{"compound": "an extra O atom in amorphous W50Si20N30", "system": "in one cell, at the highest saddle of the easiest endless path, with nearby atoms W 1.90, W 2.00, W 2.08 Å away, without zero-point energy", "method": "r2SCAN", "remark": "not checked against measurements; an unconverged hop may be higher; for H in metallic glasses such barriers are mostly above the measured ones; a learned potential made the glass", "permeation activation energy (per atom, referenced to gas-phase triplet O2) [eV]": -1.16, "activation energy of the diffusion coefficient [eV]": 2.39}